- LaIrO3 [Pnma, #62]: r2SCANh calculated smallest direct gap 2.00 eV, density 9.96 g/cm³, formation energy with respect to competing phases 36 meV per atom
- Ti2CN [P4/nmm, #129], (001)-oriented surface, slab: large: BEEF-vdW, on RPBE's structures H adsorption energy (BEEF-vdW) 0.61 eV
- ZnBe2S3 [Imm2]: r2SCAN+rVV10 bulk modulus 92 GPa
- PbCr2Sn3O8(PO4)4 [P1]: r2SCAN+rVV10 density 4.05 g/cm³, formation energy with respect to competing phases 49 meV per atom, cohesive energy Ec 5.04 eV/atom